Computed values

rutile TiO2 with 2 Ti replaced by Y and 1 by Mo in a supercell of 8 formula units, most stable arrangement identified, unstressed, Imm2 (No. 44) / HSE06 on r2SCAN+rVV10 geometries (remark: not checked against measurements) / calculated band gap: 3.90 eV
wurtzite Al0.67Sc0.33N with Ca on 12.5% of the cation sites and compensating vacancies on 4.17% of the N sites, fully relaxed, single Al26Sc16Ca6N46 SQS / HSE06 on r2SCAN+rVV10 geometries (remark: this method missed its lab check) / calculated band gap (counting any defect levels): 2.70 eV